Calculated properties

Calculations on triclinic CmPSe4 [P-1] with r²SCAN+rVV10 yield a highest spin moment in any atom-centred sphere of 6.76 μ_B.
Calculations on trigonal VSrTeO6 [P312] with r²SCAN yield a highest spin moment in any atom-centred sphere of 0.78 μ_B.